DFT results

[r2SCAN+rVV10] S vacancy with 2 F atoms added near the interface between amorphous HfO2 and monolayer WS2, 1.5 Å into the monolayer WS2 from interface 1 (remark: one site in one model; includes a wider rearrangement of the stack; not checked against measurements): binding energy of 2 F relative to free atoms (positive = bound), in charge state 0 before and after = 7.96 eV, binding energy of 2 F relative to free atoms (positive = bound), in charge state -1 before and after = 8.04 eV, binding energy of 2 F relative to free atoms (positive = bound), in charge state -2 before and after = 8.27 eV, binding energy (positive if bound) relative to 2 free F atoms (Fermi level at the VBM of monolayer WS2) = 7.96 eV, binding energy (positive if bound) relative to 2 free F atoms (Fermi level at mid-gap of monolayer WS2) = 7.96 eV, binding energy (positive if bound) relative to 2 free F atoms (Fermi level at the CBM of monolayer WS2) = 8.06 eV
[HISS] an S vacancy with added 2 F near the interface of amorphous Al2O3 on monolayer MoS2, 1.5 Å into the monolayer MoS2 from interface 1 (remark: one site in one model; includes a wider rearrangement of the stack; its depth differs with its charge; not checked against measurements): binding energy of 2 F relative to free atoms (positive = bound), in charge state 0 before and after = 7.71 eV, binding energy (positive if bound) relative to 2 free F atoms (Fermi level at the VBM of monolayer MoS2) = 7.64 eV, binding energy (positive if bound) relative to 2 free F atoms (Fermi level at mid-gap of monolayer MoS2) = 7.71 eV, binding energy (positive if bound) relative to 2 free F atoms (Fermi level at the CBM of monolayer MoS2) = 7.48 eV